Computed values

## rock-salt YS
r2SCAN meta-GGA results
K<sub>0</sub>: 100 GPa
experiment: bulk modulus 96.95 GPa

## Zr<sub>2</sub>VN<sub>3</sub> (I4/mmm)
DFT (PBEsol) results
remark: not the ground state
K<sub>0</sub>: 250 GPa

## B1 ScAs
DFT (PBEsol) results
K<sub>0</sub>: 93 GPa

## ordered AlAs<sub>0.25</sub>P<sub>0.75</sub> (P-43m)
GFN1-xTB (tight binding) results
K<sub>0</sub>: 70 GPa

## NaYS2 (R-3m), at 1 GPa
PET-OMAD-S (machine-learned potential) results
K<sub>0</sub>: 55 GPa

## Sr<sub>4</sub>SeO<sub>3</sub> (Pm-3m)
PET-OMAD-S (machine-learned potential) results
K<sub>0</sub>: 64 GPa

## Ga2BAs2Sb (I-4m2)
MACE-MPA-0 (machine-learned potential) results
K<sub>0</sub>: 64 GPa

## Al<sub>2</sub>RhLi (Fm-3m)
PET-OMAD-S (machine-learned potential) results
K<sub>0</sub>: 116 GPa

## BiAg<sub>2</sub>Mg<sub>2</sub>Sb (P-4m2)
DFT (PBEsol) results
K<sub>0</sub>: 63 GPa

## RuWN (P4/nmm)
PET-MAD-S 1.6 (machine-learned potential) results
K<sub>0</sub>: 337 GPa

## TiSiO4 (Cmmm)
DFT (PBEsol) results
K<sub>0</sub>: 258 GPa

## W<sub>2</sub>TaMo (P4mm)
EAM (force field) results
K<sub>0</sub>: 261 GPa